DFT results

crystal; space group; system; functional; remark; result
AgPtTeO6; C2/c, monoclinic; (112) facet, top layer 2 O, then 2 O and PtTe; r²SCAN; -; electron work function 6.60 eV
Y5Si0.75In2.25; P63/mcm; random alloy; r²SCAN; -; volume per atom 28.2 Å³ per atom
bytízite (Cu3SbSe3); -; interstitial H atom; HSE; -; "E(+/-) - E_VBM 0.46 eV; E_CBM - E(+/-) 0.86 eV"
KGeON; Pca2_1, orthorhombic; (120) facet, top layer K (out of KGe), then O, N, Ge (out of KGe) and K, from the bulk band edges; r²SCAN; -; ionization potential 4.13 eV
BeCN2; I-42d, tetragonal; N-site P; r2SCAN with HSE06 band edges; further charges may be stable; "E(0/2-) - E_VBM 4.09 eV; E_CBM - E(0/2-) 1.72 eV"
C4H8Li2O8; P-1, triclinic; (010) facet, top layer a half-occupied layer of H, then a half-occupied layer of Li, O, a half-occupied layer of H and O; r2SCAN+rVV10; -; mean tensile surface stress (τ11 + τ22)/2 0.0 N/m
ordered BeSe0.5S0.5; I-42d, tetragonal; interstitial H atom; DD-RSH-CAM; -; "E(+/-) - E_VBM 2.26 eV; E_CBM - E(+/-) 1.95 eV"
ordered GeTe0.5Se0.5; R3m, rhombohedral; Se-site F; r2SCAN+rVV10 with HSE06 band edges; -; "E_ZPL (electron capture, initial charge 0) 0.27 eV; lattice relaxation energy for electron capture by the 0 charge state 0.18 eV; mean energy of the phonons coupled to electron capture by a center of charge 0 16 meV; lower-bound Huang-Rhys factor for capture of an electron by the defect with charge 0 11.3; classical NMP barrier (e⁻ capture, initial charge state 0) 0.01 eV"